| compound | system | functional | remark | result |
|---|---|---|---|---|
| the reaction C6H6* → cyclo[CCHCHCHCHCH]* + H* on Ru(10-15) | - | r2SCAN+rVV10//rev-vdW-DF2 | the same calculation in rev-vdW-DF2 missed its lab check | activation barrier from the adsorbed reactant 0.34 eV; energy of the transition state relative to the gas-phase reactant -2.54 eV |
| surface reaction CCO_ads → CO_ads + C_ads over Mo(321) | - | rev-vdW-DF2 | this method missed its lab check | activation barrier from the adsorbed reactant 0.85 eV |
| Ir(acac)3 → Ir(acac)2 + acac (reactant and products adsorbed on Ir(111)) | acac: acetylacetonate | RPBE//rev-vdW-DF2 | the barrier may be far too high, as the path may not begin at the reactant's lowest pose; DFT didn't follow the whole path; the reactant is unbound in this method, so this means little | activation barrier from the adsorbed reactant 1.28 eV |
| SiHF₃(a) → SiHF₂(a) + F(a) on the Rh(211) facet | - | r2SCAN+rVV10//rev-vdW-DF2 | the same calculation in rev-vdW-DF2 missed its lab check; it probably has a faster way to split; DFT didn't follow the whole path; the slab's lower magnetic state isn't used | activation barrier from the adsorbed reactant 0.55 eV; energy of the transition state relative to the gas-phase reactant 0.18 eV |
| COH(a) → CO(a) + H(a) on CoSi₂(110)-Co/Si | - | RPBE//rev-vdW-DF2 | - | activation barrier from the adsorbed reactant 0.74 eV |
| the reaction SiCH3* → CH3* + Si* on Ni/Si-terminated NiSi(111) | - | RPBE//rev-vdW-DF2 | - | activation barrier from the adsorbed reactant 1.28 eV |